First-principles data

Compound  Symmetry  Case  Method  Result
tetragonal MgCdSc8Zr2  I4/mmm  biaxially strained by +0.8% in the (110) plane  PBEsol  density of states within about 0.4 eV of the Fermi level 1.415 states/eV per atom; energy relative to the unstrained cell 1.266 meV/atom; mean in-plane stress, positive in tension 1.035 GPa
cubic Zr4C3P  Pm-3m  -  WC  density of states within about 0.4 eV of the Fermi level 0.241 states/eV per atom